Simulation summary

| Formula | Method | Remark | Result |
|---|---|---|---|
| CaBr2(100) covered by GeSb2Te4(0001) | r2SCAN+rVV10 with HSE06 band edges | - | valence offset (film less substrate) 3.91 eV |
| AlInAs2(112) [zincblende (110)] covered by LaLuO3(100) | r2SCAN+rVV10 with HSE06 band edges | - | valence offset (film less substrate) -2.66 eV; conduction offset (film less substrate) 2.50 eV |
| P42/mbc PdSe(001) on Fm-3m LiCl(100) | r2SCAN+rVV10 with HSE06 band edges | - | valence offset (film less substrate) 2.97 eV; conduction offset (film less substrate) -4.02 eV |
| Y3Al5O12(110) covered by ZrOS(110) | r2SCAN+rVV10 with HSE06 band edges | - | valence offset (film less substrate) 1.49 eV; conduction offset (film less substrate) -1.28 eV |
| CdGeAs2(101) covered by AgInSe2(101), coincidence cell 2 | DFT-HSE06 | this method missed its lab check | valence offset (film less substrate) -0.16 eV; conduction offset (film less substrate) 0.28 eV |
| Ba2PCl(10-14) covered by BaHBr(001) | r2SCAN+rVV10 with HSE06 band edges | - | valence offset (film less substrate) -1.60 eV; conduction offset (film less substrate) 0.66 eV |
| KDyS2(0001) covered by BaZnOS(011) | r2SCAN+rVV10 with HSE06 band edges | 4f levels left out | valence offset (film less substrate) -0.46 eV; conduction offset (film less substrate) -0.24 eV |
| MgH2(110) covered by Sm2O2Te(101) | r2SCAN+rVV10 with HSE06 band edges | 4f levels left out | valence offset (film less substrate) 2.07 eV; conduction offset (film less substrate) -0.79 eV |
| cubic LaAlO3(100) covered by WO3(001) | r2SCAN+rVV10 with HSE06 band edges | - | valence offset (film less substrate) -0.60 eV; conduction offset (film less substrate) -3.80 eV |
| AcBr3(10-10) covered by SiC2N4(111) | r2SCAN+rVV10 with HSE06 band edges | - | valence offset (film less substrate) 0.41 eV; conduction offset (film less substrate) 1.04 eV |
| R-3m BaTiF6(01-12) on P63/m AcBr3(11-20) | r2SCAN+rVV10 with HSE06 band edges | - | valence offset (film less substrate) -3.16 eV; conduction offset (film less substrate) -1.45 eV |
| R-3m RbHoSe2(10-14) on P21/c ZrO2(110) | r2SCAN+rVV10 with HSE06 band edges | 4f levels left out | valence offset (film less substrate) 2.24 eV; conduction offset (film less substrate) -0.39 eV |